1. VW<sub>3</sub>Se<sub>8</sub> (vanadium tungsten selenide) (space group Pmm2), neutral vacant tungsten site (site 1 of 3), 24-atom host supercell, chemical potentials taken from the elemental phases: PBEsol (remark: doubtful: it includes the strain energy of another functional's geometry) defect formation energy 3.52 eV
2. Al<sub>3</sub>Ga<sub>4</sub>N<sub>3</sub>P<sub>4</sub> (space group Cm), neutral vacant nitrogen site (next to 1 Al and 3 Ga), 42-atom host supercell, chemical potentials taken from the elemental phases: PET-OMat-S (machine-learned potential) defect formation energy 2.42 eV
3. Cd<sub>2</sub>Zn<sub>3</sub>Se<sub>5</sub> (cadmium zinc selenide) (space group R3m), neutral vacant selenium site (site 4 of 5), 40-atom host supercell, chemical potentials taken from the elemental phases: r²SCAN defect formation energy 2.68 eV
4. intermetallic YRh<sub>4</sub>NiGa<sub>2</sub> (space group P4/mmm), neutral yttrium on the gallium site (8-fold site), 32-atom host supercell, chemical potentials taken from the elemental phases: PBEsol defect formation energy 1.08 eV
5. intermetallic SrAu<sub>2</sub>In (space group P6<sub>3</sub>/mmc), neutral vacant gold site, 32-atom host supercell, chemical potentials taken from the elemental phases: PET-OMAD-S (machine-learned potential) defect formation energy 0.78 eV
6. KCr<sub>3</sub>O<sub>8</sub> (potassium chromium oxide) (space group P-1), neutral vacant oxygen site (site 1 of 3), 36-atom host supercell, chemical potentials taken from the elemental phases: r²SCAN defect formation energy 4.08 eV
7. HgCdSeTe (space group R3m), neutral vacant cadmium site, 28-atom host supercell, chemical potentials taken from the elemental phases: HSE06 (remark: doubtful: it includes the strain energy of another functional's geometry) defect formation energy 3.22 eV
8. Ge<sub>2</sub>SiC (space group Pm), neutral vacant germanium site (site 2 of 6), 24-atom host supercell, chemical potentials taken from the elemental phases: r²SCAN defect formation energy 0.76 eV
9. CsVN<sub>2</sub> (cesium vanadium nitride) (space group Fd-3m), neutral vacant vanadium site, 32-atom host supercell, chemical potentials taken from the elemental phases: r2SCAN+rVV10 defect formation energy 12.23 eV
10. Mg<sub>2</sub>PbSnSe<sub>4</sub> (magnesium lead tin selenide) (space group Pmm2), neutral vacant selenium site (site 3 of 4), 32-atom host supercell, chemical potentials taken from the elemental phases: r2SCAN+SOC (remark: doubtful: it includes the strain energy of another functional's geometry) defect formation energy 2.46 eV
11. intermetallic Ir<sub>4</sub>Ni<sub>5</sub> (space group I4/mmm), neutral vacant nickel site (next to 8 Ir and 4 Ni), Ni-rich environment, 27 atoms per supercell: r²SCAN defect formation energy 1.23 eV
12. Pd<sub>5</sub>SnGe (palladium tin germanide) (space group P4/mmm), neutral palladium on the tin site, 28-atom host supercell, chemical potentials taken from the elemental phases: optB88-vdW (remark: doubtful: it includes the strain energy of another functional's geometry) defect formation energy 1.10 eV
13. HgAg<sub>2</sub>GeS<sub>2</sub>Se<sub>2</sub> (space group C2), neutral selenium on the sulfur site, 32-atom host supercell, chemical potentials taken from the elemental phases: LDA defect formation energy 0.35 eV
14. Zn<sub>4</sub>P<sub>6</sub>N<sub>12</sub>Se (space group I-43m), neutral vacant nitrogen site, 46-atom host supercell, chemical potentials taken from the elemental phases: PBEsol defect formation energy 3.84 eV
15. SrLaCuTe<sub>3</sub> (strontium lanthanum copper telluride) (space group P-1), neutral lanthanum on the strontium site, 36-atom host supercell, chemical potentials taken from the elemental phases: r²SCAN defect formation energy 0.34 eV
16. Mg5RhCu4 (space group P4/mmm), neutral Mg vacancy (site 3 of 3), 40-atom cell, from the pure elements: SevenNet-0 (machine-learned potential) defect formation energy 2.32 eV